Calculated properties

| Formula | System | Method | r(C···H) of the scissile bond in the transition structure [Å] | Imaginary frequency of the transition state (magnitude, rigid slab) [cm⁻¹] | Transition-state net Bader charge of the adsorbate [e] | ΔZPE‡ (forward) [eV] |
|---|---|---|---|---|---|---|
| CH3N(C)CH2* → CH3N(C)CH* + H* on Ru(0001) | - | rev-vdW-DF2 | 1.55 | 837 | -0.63 | -0.17 |
| CH3NHCH* → CH3NHC* + H* on Mo(110) | - | rev-vdW-DF2 | 1.61 | 868 | -0.85 | -0.12 |
| H transfer from adsorbed cyclo[CH2CH2CH2CHCHCH] to the Ir(211) surface to form adsorbed chd | chd: 1,3-cyclohexadiene | rev-vdW-DF2 | 1.40 | 460 | 0.04 | -0.12 |